Simulation summary

Compound, System, Method, Mean bond length from La to the ligand's carboxyl O [Å], Mean bond length from La to water [Å], Number of hydrogen bonds donated to the outer waters, Number of hydrogen bonds accepted from the outer waters
[La(C6H6O7)(H2O)7]+ in aqueous media, "capped square antiprismatic, singlet, ligand bound by 2 carboxyl O, protonated at alcohol O and carboxyl O; ligand, in any protonation state: citrate", B3LYP-D4/C-PCM with 12 explicit outer waters, 2.590, 2.705, 11, 8